First-principles data

compound  system  method  remark  energy of the molecule beside the bond before it reacts (relative to the free gas and the empty glass) [eV]
organosilicate glass (SiCOH) with one methyl group to three Si (modelled as Si30C10O55H30)  reaction Si-O + CH3OH → Si-OCH3 + H-O of one molecule with one Si-O bond, at one 1.63 Å bond picked for a low transition state, with the attacked Si bonded to 4 O, and the leaving O to 2 Si at an angle of 126° to the bond  r²SCAN on r²SCAN+rVV10 geometries  not checked against measurements; the glass is a bond-switching model  -0.33
amorphous-phase MgSiO3  reaction Mg-O + H2 → Mg-H + H-O of one molecule with one Mg-O bond, one representative bond of length 2.21 Å between the attacked Mg (bound to 5 O) and the departing O (bound to 2 Si and 1 Mg, at 90° and 120° to the bond)  PBE0-D3(BJ) on r²SCAN+rVV10 geometries  not checked against measurements; a learned potential made the glass; other bonds change too; the search is unsure in glasses with a metal  -0.05
amorphous phosphosilicate with a 1:8 phosphorus-to-silicon atom ratio (represented by Si32P4O74)  reaction P-O + H2S → P-SH + H-O of one molecule with one P-O bond, one representative site, d(P–O) = 1.58 Å, ∠P–O–P = 132°, attacked P bound to 4 O, leaving O to 2 P  PBE0-D3(BJ) on r²SCAN+rVV10 geometries  not checked against measurements; the glass is a bond-switching model  0.28
amorphous-phase GeS2  reaction Ge-S + HCl → Ge-Cl + H-S of one molecule with one Ge-S bond, single 2.34 Å bond picked for low TS energy, attacked Ge 2-fold coordinated by S, leaving S 2-fold coordinated by Ge, bond angle at that S 83°  rev-vdW-DF2 on r²SCAN+rVV10 geometries  not checked against measurements; a learned potential made the glass  -0.10
amorphous-phase TiSi2O6  reaction Si-O + NH3 → Si-NH2 + H-O of one molecule with one Si-O bond, attack at Si 4-fold coordinated by O, leaving O linked to 1 Si and 1 Ti with a 159° bond angle, one 1.61 Å bond chosen for low product energy  PBE0-D3(BJ) on r²SCAN+rVV10 geometries  not checked against measurements; a learned potential made the glass; other bonds change too; the search is unsure in glasses with a metal; includes a lasting rearrangement of the glass  -0.61
amorphous GeSe  reaction Ge-Se + H2O → Ge-OH + H-Se of one molecule with one Ge-Se bond, at one 2.52 Å bond picked for a low transition state, with the attacked Ge bonded to 3 Se, and the leaving Se to 2 Ge at an angle of 89° to the bond  r²SCAN+rVV10  not checked against measurements; a learned potential made the glass  -0.39
amorphous-phase InGaZnO4  reaction In-O + NH3 → In-NH2 + H-O of one molecule with one In-O bond, one 2.12 Å bond, chosen for its low-lying saddle point, between the attacked In (bonded to 6 O) and the leaving O (bonded to 1 Zn and 2 In, at 116° and 138° to the bond)  rev-vdW-DF2 on r²SCAN+rVV10 geometries  not checked against measurements; a learned potential made the glass; other bonds change too; the search is unsure in glasses with a metal  0.57
amorphous-phase Na2Si2O5  reaction Na-O + H2 → Na-H + H-O of one molecule with one Na-O bond, attack at Na in 5-fold O coordination, breaking a typical 2.23 Å bond to O, which has 1 Si and 3 Na nearest neighbors and bond angles of 97°, 97° and 134° with that bond  r²SCAN on r²SCAN+rVV10 geometries  not checked against measurements; a learned potential made the glass; the search is unsure in glasses with a metal  -0.07
amorphous-phase Zn2SiO4  reaction Zn-O + HF → Zn-F + H-O of one molecule with one Zn-O bond, one representative bond of length 1.95 Å between the attacked Zn (bound to 4 O) and the departing O (bound to 1 Si and 2 Zn, at 109° and 135° to the bond)  r²SCAN on r²SCAN+rVV10 geometries  not checked against measurements; a learned potential made the glass; the search is unsure in glasses with a metal  -0.21
amorphous Y2Si2O7  reaction Si-O + HF → Si-F + H-O of one molecule with one Si-O bond, at one 1.64 Å bond picked as typical, with the attacked Si bonded to 4 O, and the leaving O to 2 Si at an angle of 134° to the bond  r²SCAN+rVV10  not checked against measurements; a learned potential made the glass; other bonds change too; the search is unsure in glasses with a metal  0.86
OSG network (SiCOH) of composition Si22C22O33H66 with as many CH3 groups as silicon atoms  reaction Si-CH3 + CH3OH → Si-OCH3 + CH4 of one molecule with one Si-CH3 bond, single typical site: bond length 1.86 Å, Si under attack with 2 O and 2 C neighbors, departing C with 3 H and 1 Si neighbors and angles to the bond of 110°, 111° and 112°  PBE0-D3(BJ) on r²SCAN+rVV10 geometries  not checked against measurements; the glass is a bond-switching model  -0.19
amorphous-phase Al3O3N  reaction Al-O + HCl → Al-Cl + H-O of one molecule with one Al-O bond, one typical 1.76 Å Al–O bond, bonded neighbours: 2 O and 2 N for the target Al, 3 Al for the outgoing O, whose back-bonds lie at 93° and 137° to the bond  rev-vdW-DF2 on r²SCAN+rVV10 geometries  not checked against measurements; a learned potential made the glass; the search is unsure in glasses with a metal  3.57
amorphous-phase GeSe2  reaction Se-Se + HCl → Se-Cl + H-Se of one molecule with one Se-Se bond, one bond chosen as typical (2.35 Å), attacked Se coordinated by 1 Se and 1 Ge, leaving Se by 1 Se and 1 Ge, angle to the bond 96°  r²SCAN+rVV10  not checked against measurements; a learned potential made the glass  -0.25
amorphous Ga2O3  reaction Ga-O + H2 → Ga-H + H-O of one molecule with one Ga-O bond, at one 1.78 Å bond picked for a low transition state and for a low product, with the attacked Ga bonded to 4 O, and the leaving O to 2 Ga at an angle of 140° to the bond  r²SCAN+rVV10  not checked against measurements; a learned potential made the glass; the search is unsure in glasses with a metal  0.22
amorphous-phase As2Se3  reaction As-Se + NH3 → As-NH2 + H-Se of one molecule with one As-Se bond, one representative site, d(As–Se) = 2.41 Å, ∠As–Se–As = 94°, attacked As bound to 3 Se, leaving Se to 2 As  r²SCAN+rVV10  not checked against measurements; a learned potential made the glass; other bonds change too  -0.44
amorphous-phase WO3  reaction W-O + H2O → W-OH + H-O of one molecule with one W-O bond, one representative site, d(W–O) = 1.94 Å, ∠W–O–W = 121°, attacked W bound to 6 O, leaving O to 2 W  PBE0-D3(BJ) on r²SCAN+rVV10 geometries  not checked against measurements; a learned potential made the glass; other bonds change too; its cells are open ones, with large voids; the search is unsure in glasses with a metal  -0.91